PBE run on GaVO4 (gallium vanadate) (Cmmm, No. 65), on the lattice of AlVO4 finished: average distance from each atom to its closest neighbor = 1.859 Å, average distance from the Ga site to its 6 nearest neighbors = 1.946 Å
PBEsol run on MgZnO2 (R-3m), -2.4% uniaxial strain along [1-100], other dimensions held finished: ε_s = 15
PBE run on tungsten cobalt silicide (WCoSi) (Pnma, No. 62) finished: near-Fermi-level density of states (DOS, window half-width ≈ 0.4 eV) = 0.705 states/eV per atom
PBE run on hafnium zirconium nitride (Hf2ZrN2) (R3m, No. 160) finished: cell volume per atom = 14 Å3/atom
PBEsol run on hcp scandium, +0.75% biaxial strain in the (10-10) plane finished: near-Fermi-level density of states (DOS, window half-width ≈ 0.2 eV) = 1.959 states/eV per atom, average v_F = 2.383 10⁵ m/s, energy difference ΔE with respect to the unstrained lattice = 1.084 meV atom⁻¹, average in-plane stress (tensile positive) = 0.837 GPa
r²SCAN run on C15 RbBi2 (remark: doubtful: the k-mesh, or the interpolation on it, may be too coarse) finished: near-Fermi-level density of states (DOS, window half-width ≈ 0.2 eV) = 0.675 states/eV per atom
PBEsol run on barium hafnium nitride (BaHfN2) (R3m, No. 160) (remark: without LO-TO splitting) finished: top zone-centre optical mode = 788 cm-1
HSE03 run on Y2ScAlN4 (R3m) finished: computed direct band gap = 1.985 eV